Compound & Symmetry & Case & Method & Remark & net spin magnetic moment per cell [μB] & Largest local magnetic moment (spin contribution) [μB] \\
\hline
Cs2CuMnCl6 & No. 139 & V_Cl^{0} defect (next to 1 Mn), 30-atom host supercell & r²SCAN+rVV10 & - & 13 & 4.374 \\
Cu2SiS3 & No. 36 & Zn_Cu defect, on 1 of 12 sublattice sites & r2SCAN & - & 1 & 0.199 \\
Al3BP2As2 & No. 25 & V_B^{0} defect, 72-atom host supercell & r²SCAN+D4 & doubtful & 0.000 & 0.000 \\
Ga5Al2P4Sb3 & Cm & Ge substituting for Sb (site 2 of 3), 1 in 9 & r2SCAN & doubtful & 0.351 & 0.037 \\
MgC2O4 & P21/c & Li substituting for Mg, 1 in 4 & r²SCAN+rVV10 & - & 1 & 0.119 \\
In3PAs2 & P21 & neutral As vacancy (site 2 of 2), 24-atom cell & PBEsol & doubtful: the moment doesn't fit the electron count, so bands are partly filled on this k-mesh & 0.632 & 0.078 \\
Sr3BeN2O & No. 123 & Li_Be defect, on 1 of 4 sublattice sites & PBEsol & doubtful: the moment doesn't fit the electron count, so bands are partly filled on this k-mesh & 0.555 & 0.111 \\
CdZn7S7Se & No. 156 & P_Se defect, on 1 of 4 sublattice sites & PBEsol & doubtful: the moment doesn't fit the electron count, so bands are partly filled on this k-mesh & 0.556 & 0.164 \\
Mg2Cd5HgTe8 & Cm & Sb substituting for Te (site 4 of 6), 6.25% Sb & PBEsol & doubtful: the moment doesn't fit the electron count, so bands are partly filled on this k-mesh & 0.555 & 0.117 \\
half-Heusler lithium zinc arsenide & No. 216 & As_i^{0} defect, 48-atom host supercell & MGGAC & - & 1 & 0.184 \\
Cs2AgNbSe4 & No. 70 & Sn_Nb defect, on 1 of 4 sublattice sites & LDA & - & 0.996 & 0.131 \\
Ba2LaRuO6 & No. 148 & Pb_Ru defect, on 1 of 4 sublattice sites & PBEsol & not the ground state & 8 & 1.458 \\